Mn2Rh6B [Fm-3m] by DFT-PBEsol → electronic DOS in a window of about ±0.2 eV centered on the Fermi energy 1.109 states/eV per atom, DOS spin polarization near EF 56.88 %, Voigt–Reuss–Hill shear modulus 105.9 GPa, Hill-averaged Young's modulus 275.9 GPa, elastic tensor component C11 365.0 GPa, elastic tensor component C12 167.6 GPa
SrRu2O6 [P-31m], magnesium dopant on a strontium site, x_Mg = 12.5% by DFT-r2SCAN (remark: doubtful: the result may have an error that comes from the set-up or the analysis) → average distance from the dopant site to its 6 nearest neighbors 2.353 Å
SrGa2B2O7 [R32] by DFT-PBEsol → theoretical largest eigenvalue gap in the neighborhood of the Fermi level 3.898 eV, theoretical highest occupied to lowest unoccupied eigenvalue gap 3.898 eV
Tl2ZnF4 [I4/mmm] by DFT-HSE06 → theoretical minimum direct band gap 4.915 eV